Calculated properties

r2SCAN meta-GGA predicts that the (100) surface of Sr5CaSi2O10 (space group P21) has an adsorption energy of whole H2 in r2SCAN of -0.17 eV.
r2SCAN meta-GGA gives cubic pyrochlore calcium pyrotantalate(211) an adsorption energy of whole H2 in r2SCAN of -0.14 eV.
r2SCAN meta-GGA gives TiBa₃O₅(101) (space group P4/ncc, #130) an adsorption energy of whole H2 in r2SCAN of -0.12 eV.
r2SCAN meta-GGA predicts that Pd₃Rh₄(0001) (space group R-3m, #166) has an adsorption energy of whole H2 in r2SCAN of -0.19 eV.